LAK ΔSCF on r2SCAN geometries gives a metal with a share of the trapped electrons at an O vacancy holding one H (charge -1; with two electrons trapped on metals) in a-InZnO (In:Zn = 1:1) (remark: not checked against measurements; a learned potential made the glass; most sites may ionize in a larger cell; some sites aren't minima in HSE06; most sites are probably less stable than at charge +1) a 1-standard-deviation spread of the In 3d XPS chemical shift over the 20 sites at which that atom is indium of 0.28 eV.